Calculated properties

Q: What does r2SCAN+SOC give for the neutral sulfur vacancy (3-fold site) in orthorhombic Bi₂OS₂ (Cmc2₁) (relative to the pure elements, supercell of 30 atoms) (remark: doubtful: it includes the strain energy of another functional's geometry)?
A: The energy of formation is 1.53 eV.